Relaxed structures from a DFT study of the reaction O-H* + Si2Cl6 → O-Si(SiCl3)Cl2* + HCl (first ligand exchange; SiCl3 = trichlorosilyl) on hydroxylated wurtzite ZnO(10-10), with 3.0 terminal OH, 3.0 bridging OH and 3.0 H2O per nm²

They can include metastable forms and reference structures, such as a clean host or a free molecule. Learned potentials proposed many of the starting structures, and made any amorphous part.

A slab (Cl5H31O80Si2Zn64), relaxed in r2SCAN+rVV10 with the first 88 atoms held:
182
Lattice="12.9027 0 0 0 10.3924 0 0 0 32.5" pbc="T T F"
H 1.854 4.167 6.003
H 8.318 4.17 6.008
H 1.847 9.373 6
H 8.319 9.37 6.008
H 6.069 4.037 6.57
H 12.515 4.037 6.569
H 6.075 9.238 6.571
H 12.517 9.236 6.568
O 1.286 4.003 6.761
O 5.088 4.026 6.765
O 7.744 4.007 6.762
O 11.533 4.026 6.764
O 1.282 9.206 6.76
O 5.092 9.226 6.764
O 7.747 9.205 6.763
O 11.533 9.224 6.76
H 4.942 3.122 7.176
H 11.389 3.121 7.174
H 4.946 8.321 7.171
H 11.388 8.32 7.169
H 1.544 2.453 7.562
H 7.999 2.456 7.565
H 1.546 7.647 7.561
H 8.002 7.651 7.565
O 4.84 1.925 8.349
O 11.291 1.925 8.347
Zn 1.596 5.087 8.326
Zn 8.048 5.091 8.327
O 4.841 7.121 8.347
O 11.292 7.121 8.347
Zn 1.595 10.286 8.326
Zn 8.048 10.287 8.33
Zn 4.858 0.016 8.388
Zn 11.307 0.016 8.384
O 1.598 1.899 8.387
O 8.049 1.902 8.389
Zn 4.857 5.212 8.388
Zn 11.308 5.212 8.388
O 1.599 7.095 8.386
O 8.051 7.097 8.39
Zn 3.285 2.573 9.286
Zn 6.37 2.577 9.334
Zn 9.738 2.574 9.289
Zn 12.822 2.575 9.333
O 3.223 4.545 9.29
O 9.675 4.546 9.292
Zn 3.287 7.769 9.285
Zn 6.372 7.772 9.333
Zn 9.739 7.77 9.288
Zn 12.823 7.772 9.332
O 3.223 9.742 9.289
O 9.676 9.742 9.292
O 0.008 4.541 9.365
O 6.46 4.542 9.366
O 0.007 9.737 9.365
O 6.46 9.737 9.367
O 3.217 1.942 11.145
O 9.669 1.943 11.146
O 3.217 7.139 11.144
O 9.669 7.139 11.147
O 0 1.941 11.18
O 6.451 1.942 11.181
Zn 0.002 5.164 11.217
Zn 3.221 5.161 11.169
Zn 6.453 5.164 11.218
Zn 9.673 5.161 11.171
O 0 7.138 11.18
O 6.451 7.138 11.181
Zn 0.001 10.359 11.217
Zn 3.221 10.357 11.169
Zn 6.452 10.36 11.218
Zn 9.673 10.357 11.171
Zn 1.617 2.58 12.08
Zn 4.825 2.575 12.082
Zn 8.068 2.58 12.08
Zn 11.278 2.576 12.082
O 1.624 4.546 12.136
O 4.824 4.545 12.131
O 8.075 4.546 12.136
O 11.277 4.545 12.132
Zn 1.617 7.776 12.079
Zn 4.826 7.771 12.081
Zn 8.068 7.777 12.08
Zn 11.279 7.772 12.082
O 1.623 9.742 12.136
O 4.824 9.74 12.131
O 8.075 9.743 12.136
O 11.276 9.74 12.132
O 8.055 7.156 13.947
O 1.601 1.964 13.954
O 4.835 1.962 13.958
O 8.047 1.962 13.952
O 11.294 1.959 13.957
Zn 1.61 5.192 13.99
Zn 4.836 5.184 13.984
Zn 8.058 5.189 13.988
Zn 11.291 5.178 13.984
O 1.606 7.162 13.958
O 4.839 7.157 13.956
O 11.292 7.15 13.951
Zn 1.612 10.386 13.991
Zn 4.838 10.382 13.984
Zn 8.062 10.387 13.989
Zn 11.291 10.38 13.985
Zn 3.215 2.592 14.883
Zn 6.446 2.574 14.916
Zn 9.668 2.577 14.881
Zn 12.9 2.577 14.918
O 9.67 4.55 14.896
O 0.005 4.554 14.923
O 3.221 4.567 14.921
O 6.448 4.551 14.918
Zn 3.223 7.779 14.887
Zn 6.455 7.785 14.896
Zn 9.672 7.777 14.878
Zn 12.893 7.778 14.904
O 9.673 9.749 14.901
O 0.003 9.754 14.924
O 3.223 9.752 14.913
O 6.452 9.762 14.927
O 9.655 1.945 16.724
O 3.212 1.979 16.734
Zn 9.743 5.187 16.741
O 9.668 7.151 16.721
Zn 3.309 0.015 16.755
O 6.438 1.972 16.798
O 12.894 1.961 16.795
Zn 3.299 5.192 16.771
Zn 6.394 5.185 16.769
Zn 12.819 5.183 16.78
O 3.232 7.158 16.753
O 6.459 7.155 16.757
O 12.891 7.152 16.776
Zn 6.388 10.391 16.788
Zn 9.75 10.373 16.753
Zn 12.823 10.382 16.786
Zn 4.815 2.64 17.719
Zn 11.259 2.614 17.709
O 1.613 4.505 17.69
O 8.066 4.508 17.684
O 11.274 4.521 17.714
Zn 1.613 7.746 17.692
Zn 4.847 7.842 17.681
Zn 11.27 7.81 17.729
O 1.623 9.733 17.676
O 4.836 9.745 17.739
O 8.065 9.699 17.691
O 11.283 9.719 17.731
Zn 1.61 2.488 17.78
Zn 8.072 2.507 17.766
O 4.84 4.557 17.752
Zn 8.073 7.691 17.752
H 1.617 5.005 18.532
H 8.118 5.086 18.5
H 1.665 10.277 18.513
H 8.116 10.254 18.516
H 4.908 5.676 18.849
H 11.179 0.52 18.922
H 4.736 0.557 18.94
H 11.154 5.69 18.893
O 1.93 1.383 19.319
O 8.369 1.409 19.32
O 11.021 1.426 19.322
O 4.577 1.46 19.339
O 5.033 6.599 19.276
O 8.354 6.584 19.302
O 11.008 6.592 19.308
O 1.674 6.748 19.334
H 10.037 1.432 19.512
H 3.59 1.457 19.525
H 10.03 6.606 19.515
H 4.379 6.707 19.981
H 7.715 6.705 20.01
H 1.387 1.564 20.092
H 7.81 1.573 20.084
Cl 12.695 3.867 20.913
Si 1.48 7.064 20.869
Cl 0.02 8.428 21.296
Cl 3.035 4.021 21.422
Cl 3.222 7.859 21.691
Si 1.253 4.963 21.849
Cl 0.934 4.922 23.856

A slab (Cl5H31O80Si2Zn64), relaxed in r2SCAN+rVV10 with the first 88 atoms held:
182
Lattice="12.9027 0 0 0 10.3924 0 0 0 32.5" pbc="T T F"
H 1.854 4.167 6.003
H 8.318 4.17 6.008
H 1.847 9.373 6
H 8.319 9.37 6.008
H 6.069 4.037 6.57
H 12.515 4.037 6.569
H 6.075 9.238 6.571
H 12.517 9.236 6.568
O 1.286 4.003 6.761
O 5.088 4.026 6.765
O 7.744 4.007 6.762
O 11.533 4.026 6.764
O 1.282 9.206 6.76
O 5.092 9.226 6.764
O 7.747 9.205 6.763
O 11.533 9.224 6.76
H 4.942 3.122 7.176
H 11.389 3.121 7.174
H 4.946 8.321 7.171
H 11.388 8.32 7.169
H 1.544 2.453 7.562
H 7.999 2.456 7.565
H 1.546 7.647 7.561
H 8.002 7.651 7.565
O 4.84 1.925 8.349
O 11.291 1.925 8.347
Zn 1.596 5.087 8.326
Zn 8.048 5.091 8.327
O 4.841 7.121 8.347
O 11.292 7.121 8.347
Zn 1.595 10.286 8.326
Zn 8.048 10.287 8.33
Zn 4.858 0.016 8.388
Zn 11.307 0.016 8.384
O 1.598 1.899 8.387
O 8.049 1.902 8.389
Zn 4.857 5.212 8.388
Zn 11.308 5.212 8.388
O 1.599 7.095 8.386
O 8.051 7.097 8.39
Zn 3.285 2.573 9.286
Zn 6.37 2.577 9.334
Zn 9.738 2.574 9.289
Zn 12.822 2.575 9.333
O 3.223 4.545 9.29
O 9.675 4.546 9.292
Zn 3.287 7.769 9.285
Zn 6.372 7.772 9.333
Zn 9.739 7.77 9.288
Zn 12.823 7.772 9.332
O 3.223 9.742 9.289
O 9.676 9.742 9.292
O 0.008 4.541 9.365
O 6.46 4.542 9.366
O 0.007 9.737 9.365
O 6.46 9.737 9.367
O 3.217 1.942 11.145
O 9.669 1.943 11.146
O 3.217 7.139 11.144
O 9.669 7.139 11.147
O 0 1.941 11.18
O 6.451 1.942 11.181
Zn 0.002 5.164 11.217
Zn 3.221 5.161 11.169
Zn 6.453 5.164 11.218
Zn 9.673 5.161 11.171
O 0 7.138 11.18
O 6.451 7.138 11.181
Zn 0.001 10.359 11.217
Zn 3.221 10.357 11.169
Zn 6.452 10.36 11.218
Zn 9.673 10.357 11.171
Zn 1.617 2.58 12.08
Zn 4.825 2.575 12.082
Zn 8.068 2.58 12.08
Zn 11.278 2.576 12.082
O 1.624 4.546 12.136
O 4.824 4.545 12.131
O 8.075 4.546 12.136
O 11.277 4.545 12.132
Zn 1.617 7.776 12.079
Zn 4.826 7.771 12.081
Zn 8.068 7.777 12.08
Zn 11.279 7.772 12.082
O 1.623 9.742 12.136
O 4.824 9.74 12.131
O 8.075 9.743 12.136
O 11.276 9.74 12.132
O 8.056 7.158 13.948
O 1.595 1.963 13.953
O 4.836 1.961 13.956
O 8.048 1.962 13.951
O 11.295 1.959 13.957
Zn 1.606 5.194 13.988
Zn 4.836 5.183 13.983
Zn 8.059 5.19 13.986
Zn 11.293 5.18 13.985
O 1.597 7.163 13.958
O 4.841 7.156 13.954
O 11.299 7.152 13.958
Zn 1.602 10.385 13.992
Zn 4.835 10.382 13.983
Zn 8.06 10.387 13.989
Zn 11.293 10.379 13.986
Zn 3.213 2.587 14.877
Zn 6.446 2.575 14.913
Zn 9.667 2.579 14.878
Zn 12.899 2.579 14.922
O 0.006 4.559 14.933
O 3.217 4.562 14.909
O 6.45 4.553 14.915
O 9.671 4.551 14.894
Zn 3.221 7.783 14.874
Zn 6.455 7.783 14.899
Zn 9.673 7.778 14.879
Zn 12.895 7.773 14.928
O 9.672 9.75 14.899
O 0.001 9.75 14.934
O 3.219 9.755 14.908
O 6.45 9.759 14.923
O 9.654 1.948 16.721
O 3.209 1.977 16.728
Zn 9.737 5.189 16.739
O 3.222 7.157 16.73
O 9.666 7.153 16.723
Zn 9.748 10.376 16.749
Zn 3.308 0.014 16.751
O 6.44 1.969 16.792
O 12.894 1.961 16.798
Zn 3.301 5.194 16.753
Zn 6.393 5.183 16.768
Zn 12.818 5.185 16.791
O 0 7.155 16.814
O 6.458 7.153 16.764
Zn 6.385 10.39 16.784
Zn 12.826 10.38 16.797
Zn 4.815 2.633 17.715
Zn 11.257 2.613 17.709
O 1.62 4.514 17.701
O 4.838 4.546 17.729
O 8.065 4.506 17.685
O 11.268 4.52 17.708
Zn 1.632 7.741 17.715
Zn 4.842 7.841 17.674
Zn 11.262 7.816 17.743
O 1.625 9.737 17.686
O 4.835 9.742 17.728
O 8.065 9.703 17.689
O 11.276 9.722 17.73
Zn 1.612 2.486 17.775
Zn 8.07 2.502 17.763
Zn 8.071 7.7 17.754
H 8.104 5.072 18.505
H 1.669 10.267 18.528
H 8.115 10.258 18.514
H 1.645 4.968 18.562
H 4.824 5.696 18.831
H 11.174 0.526 18.928
H 4.736 0.557 18.944
H 11.123 5.684 18.891
O 1.951 1.427 19.338
O 8.371 1.409 19.32
O 11.016 1.432 19.325
O 4.581 1.463 19.336
O 4.775 6.609 19.278
O 8.33 6.595 19.308
O 10.971 6.586 19.304
O 1.923 6.85 19.415
H 10.031 1.438 19.514
H 3.592 1.469 19.525
H 9.989 6.604 19.5
H 3.857 6.668 19.605
H 1.416 1.615 20.115
H 7.81 1.573 20.083
H 7.74 6.749 20.051
Cl 12.616 4.036 20.795
Si 1.455 7.237 20.886
Cl 12.873 8.652 20.901
Cl 2.774 4.2 21.934
Si 0.979 5.199 21.923
Cl 3.011 8.041 21.97
Cl 0.253 5.32 23.817

A slab (Cl5H31O80Si2Zn64), relaxed in r2SCAN+rVV10 with the first 88 atoms held:
182
Lattice="12.9027 0 0 0 10.3924 0 0 0 32.5" pbc="T T F"
H 1.854 4.167 6.003
H 8.318 4.17 6.008
H 1.847 9.373 6
H 8.319 9.37 6.009
H 6.069 4.037 6.57
H 12.515 4.037 6.569
H 6.075 9.238 6.571
H 12.516 9.236 6.568
O 1.286 4.004 6.761
O 5.088 4.026 6.765
O 7.744 4.007 6.762
O 11.533 4.026 6.764
O 1.282 9.206 6.76
O 5.092 9.226 6.764
O 7.748 9.205 6.763
O 11.533 9.224 6.76
H 4.942 3.122 7.176
H 11.389 3.121 7.174
H 4.946 8.321 7.171
H 11.388 8.32 7.169
H 1.544 2.453 7.562
H 7.999 2.456 7.565
H 1.546 7.647 7.561
H 8.002 7.651 7.565
O 4.84 1.925 8.349
O 11.291 1.925 8.347
Zn 1.596 5.087 8.326
Zn 8.048 5.091 8.327
O 4.842 7.121 8.347
O 11.292 7.121 8.347
Zn 1.596 10.286 8.326
Zn 8.048 10.287 8.33
Zn 4.858 0.016 8.388
Zn 11.308 0.016 8.384
O 1.598 1.9 8.387
O 8.049 1.902 8.39
Zn 4.858 5.212 8.388
Zn 11.308 5.212 8.388
O 1.599 7.095 8.386
O 8.051 7.097 8.39
Zn 3.285 2.573 9.286
Zn 6.37 2.577 9.334
Zn 9.738 2.574 9.288
Zn 12.822 2.575 9.333
O 3.223 4.545 9.29
O 9.675 4.546 9.292
Zn 3.287 7.769 9.285
Zn 6.372 7.772 9.333
Zn 9.739 7.77 9.288
Zn 12.823 7.772 9.332
O 3.223 9.742 9.289
O 9.676 9.742 9.292
O 0.008 4.541 9.365
O 6.46 4.542 9.366
O 0.007 9.737 9.365
O 6.46 9.737 9.367
O 3.217 1.942 11.145
O 9.669 1.943 11.146
O 3.217 7.139 11.144
O 9.669 7.139 11.147
O 0 1.941 11.18
O 6.451 1.942 11.182
Zn 0.002 5.164 11.217
Zn 3.221 5.161 11.169
Zn 6.453 5.164 11.218
Zn 9.673 5.161 11.171
O 0 7.138 11.18
O 6.451 7.138 11.181
Zn 0.001 10.359 11.217
Zn 3.221 10.357 11.169
Zn 6.452 10.36 11.218
Zn 9.673 10.357 11.171
Zn 1.617 2.58 12.08
Zn 4.825 2.576 12.082
Zn 8.068 2.58 12.08
Zn 11.278 2.576 12.082
O 1.624 4.546 12.136
O 4.824 4.545 12.131
O 8.075 4.546 12.136
O 11.277 4.545 12.132
Zn 1.617 7.776 12.079
Zn 4.826 7.771 12.081
Zn 8.068 7.777 12.08
Zn 11.279 7.772 12.082
O 1.624 9.742 12.136
O 4.824 9.74 12.131
O 8.075 9.743 12.136
O 11.276 9.74 12.132
O 8.052 7.158 13.95
O 1.603 1.963 13.953
O 4.839 1.962 13.958
O 8.046 1.963 13.952
O 11.293 1.959 13.956
Zn 1.611 5.192 13.989
Zn 4.838 5.186 13.985
Zn 8.053 5.19 13.987
Zn 11.289 5.179 13.984
O 1.608 7.161 13.956
O 4.843 7.159 13.96
O 11.289 7.151 13.95
Zn 1.614 10.386 13.99
Zn 4.84 10.381 13.984
Zn 8.058 10.388 13.988
Zn 11.29 10.38 13.984
Zn 3.217 2.591 14.88
Zn 6.447 2.578 14.918
Zn 9.667 2.579 14.879
Zn 12.9 2.573 14.917
O 0.005 4.55 14.915
O 3.222 4.567 14.919
O 6.447 4.556 14.929
O 9.666 4.551 14.893
Zn 3.223 7.779 14.888
Zn 6.456 7.782 14.911
Zn 9.67 7.777 14.881
Zn 12.894 7.78 14.896
O 9.67 9.749 14.897
O 0.004 9.755 14.921
O 3.225 9.751 14.912
O 6.452 9.76 14.931
O 3.215 1.981 16.731
O 9.654 1.95 16.723
Zn 9.736 5.189 16.736
O 9.669 7.152 16.725
Zn 9.743 10.378 16.746
Zn 3.312 0.018 16.753
Zn 6.391 0.002 16.791
O 6.442 1.976 16.8
O 12.895 1.957 16.793
Zn 3.293 5.187 16.771
Zn 6.39 5.187 16.784
Zn 12.822 5.181 16.769
O 12.892 7.149 16.762
O 3.226 7.154 16.754
O 6.462 7.158 16.781
Zn 12.829 10.378 16.784
Zn 4.818 2.643 17.719
Zn 11.26 2.614 17.709
O 1.608 4.503 17.688
O 8.066 4.512 17.694
O 11.272 4.522 17.697
Zn 1.609 7.726 17.698
Zn 4.84 7.847 17.683
Zn 11.278 7.814 17.718
O 1.63 9.721 17.669
O 4.838 9.747 17.737
O 8.067 9.702 17.697
O 11.279 9.72 17.713
Zn 1.61 2.487 17.774
Zn 8.075 2.509 17.771
O 4.833 4.562 17.761
Zn 8.083 7.694 17.771
H 1.588 4.996 18.535
H 8.131 5.079 18.513
H 1.67 10.247 18.512
H 8.121 10.26 18.52
H 11.181 0.508 18.9
H 4.746 0.561 18.938
H 4.841 5.696 18.864
H 11.192 5.671 18.854
O 1.957 1.411 19.325
O 8.379 1.412 19.324
O 11.036 1.412 19.311
O 4.589 1.464 19.337
O 4.908 6.617 19.302
O 8.414 6.595 19.318
O 11.078 6.572 19.297
O 1.597 6.707 19.344
H 10.056 1.426 19.515
H 3.6 1.463 19.521
H 10.106 6.599 19.529
H 4.171 6.71 19.923
H 1.406 1.557 20.099
H 7.823 1.577 20.09
H 7.826 6.731 20.066
Cl 0.084 8.958 20.736
Cl 12.666 3.909 20.765
Si 1.174 7.21 20.784
Cl 2.889 7.649 21.872
Si 0 5.557 21.977
Cl 11.071 6.155 22.639
Cl 1.081 4.944 23.597

A slab (Cl5H31O80Si2Zn64), relaxed in r2SCAN+rVV10 with the first 88 atoms held:
182
Lattice="12.9027 0 0 0 10.3924 0 0 0 32.5" pbc="T T F"
H 1.854 4.167 6.003
H 8.318 4.17 6.008
H 1.847 9.373 6
H 8.319 9.37 6.009
H 6.069 4.037 6.57
H 12.515 4.037 6.569
H 6.075 9.238 6.571
H 12.516 9.236 6.568
O 1.286 4.004 6.761
O 5.088 4.026 6.765
O 7.744 4.007 6.762
O 11.533 4.026 6.764
O 1.282 9.206 6.76
O 5.092 9.226 6.764
O 7.748 9.205 6.763
O 11.533 9.224 6.76
H 4.942 3.122 7.176
H 11.389 3.121 7.174
H 4.946 8.321 7.171
H 11.388 8.32 7.169
H 1.544 2.453 7.562
H 7.999 2.456 7.565
H 1.546 7.647 7.561
H 8.002 7.651 7.565
O 4.84 1.925 8.349
O 11.291 1.925 8.347
Zn 1.596 5.087 8.326
Zn 8.048 5.091 8.327
O 4.842 7.121 8.347
O 11.292 7.121 8.347
Zn 1.596 10.286 8.326
Zn 8.048 10.287 8.33
Zn 4.858 0.016 8.388
Zn 11.308 0.016 8.384
O 1.598 1.9 8.387
O 8.049 1.902 8.39
Zn 4.858 5.212 8.388
Zn 11.308 5.212 8.388
O 1.599 7.095 8.386
O 8.051 7.097 8.39
Zn 3.285 2.573 9.286
Zn 6.37 2.577 9.334
Zn 9.738 2.574 9.288
Zn 12.822 2.575 9.333
O 3.223 4.545 9.29
O 9.675 4.546 9.292
Zn 3.287 7.769 9.285
Zn 6.372 7.772 9.333
Zn 9.739 7.77 9.288
Zn 12.823 7.772 9.332
O 3.223 9.742 9.289
O 9.676 9.742 9.292
O 0.008 4.541 9.365
O 6.46 4.542 9.366
O 0.007 9.737 9.365
O 6.46 9.737 9.367
O 3.217 1.942 11.145
O 9.669 1.943 11.146
O 3.217 7.139 11.144
O 9.669 7.139 11.147
O 0 1.941 11.18
O 6.451 1.942 11.182
Zn 0.002 5.164 11.217
Zn 3.221 5.161 11.169
Zn 6.453 5.164 11.218
Zn 9.673 5.161 11.171
O 0 7.138 11.18
O 6.451 7.138 11.181
Zn 0.001 10.359 11.217
Zn 3.221 10.357 11.169
Zn 6.452 10.36 11.218
Zn 9.673 10.357 11.171
Zn 1.617 2.58 12.08
Zn 4.825 2.576 12.082
Zn 8.068 2.58 12.08
Zn 11.278 2.576 12.082
O 1.624 4.546 12.136
O 4.824 4.545 12.131
O 8.075 4.546 12.136
O 11.277 4.545 12.132
Zn 1.617 7.776 12.079
Zn 4.826 7.771 12.081
Zn 8.068 7.777 12.08
Zn 11.279 7.772 12.082
O 1.624 9.742 12.136
O 4.824 9.74 12.131
O 8.075 9.743 12.136
O 11.276 9.74 12.132
O 8.056 7.158 13.948
O 1.597 1.963 13.954
O 4.836 1.962 13.957
O 8.048 1.962 13.952
O 11.295 1.959 13.957
Zn 1.607 5.194 13.988
Zn 4.837 5.184 13.982
Zn 8.059 5.19 13.986
Zn 11.293 5.181 13.985
O 1.598 7.163 13.958
O 4.84 7.157 13.955
O 11.298 7.153 13.958
Zn 1.606 10.386 13.991
Zn 4.838 10.382 13.983
Zn 8.062 10.387 13.988
Zn 11.293 10.379 13.985
Zn 3.214 2.588 14.878
Zn 6.447 2.575 14.914
Zn 9.668 2.578 14.878
Zn 12.899 2.581 14.919
O 0.006 4.56 14.933
O 3.218 4.563 14.911
O 6.45 4.553 14.915
O 9.671 4.551 14.895
Zn 3.22 7.784 14.876
Zn 6.455 7.783 14.898
Zn 9.673 7.778 14.879
Zn 12.896 7.774 14.926
O 0.002 9.751 14.93
O 3.221 9.755 14.908
O 6.452 9.76 14.924
O 9.673 9.75 14.9
O 9.653 1.946 16.722
O 3.208 1.978 16.729
Zn 9.739 5.19 16.739
O 3.222 7.158 16.733
O 9.667 7.154 16.723
Zn 3.306 0.015 16.751
Zn 6.387 -0.001 16.785
O 6.439 1.971 16.794
O 12.893 1.964 16.795
Zn 3.302 5.196 16.754
Zn 6.395 5.183 16.768
Zn 12.82 5.185 16.791
O 0.001 7.155 16.811
O 6.459 7.153 16.762
Zn 9.749 10.374 16.751
Zn 12.825 10.384 16.789
Zn 4.813 2.634 17.717
Zn 11.255 2.613 17.706
O 1.622 4.515 17.7
O 4.839 4.548 17.732
O 8.066 4.507 17.686
O 11.27 4.52 17.709
Zn 1.629 7.746 17.718
Zn 4.843 7.843 17.67
Zn 11.265 7.814 17.743
O 1.623 9.739 17.682
O 4.835 9.744 17.729
O 8.065 9.703 17.69
O 11.28 9.722 17.731
Zn 1.61 2.488 17.776
Zn 8.07 2.504 17.764
Zn 8.072 7.699 17.754
H 8.108 5.076 18.505
H 1.668 10.28 18.52
H 8.115 10.258 18.515
H 1.646 4.972 18.56
H 4.837 5.691 18.825
H 11.179 0.523 18.922
H 4.735 0.555 18.94
H 11.125 5.681 18.886
O 1.94 1.406 19.328
O 8.369 1.408 19.319
O 11.02 1.429 19.321
O 4.578 1.459 19.336
O 4.815 6.606 19.275
O 8.332 6.592 19.308
O 10.976 6.582 19.303
O 1.898 6.849 19.412
H 10.036 1.433 19.513
H 3.591 1.462 19.525
H 9.996 6.601 19.504
H 3.922 6.671 19.657
H 7.731 6.74 20.043
H 1.403 1.592 20.103
H 7.808 1.57 20.083
Cl 12.676 3.975 20.785
Si 1.485 7.178 20.911
Cl 12.859 8.529 21.073
Cl 2.916 4.114 21.687
Si 1.114 5.088 21.877
Cl 3.072 7.988 21.951
Cl 0.538 5.086 23.825
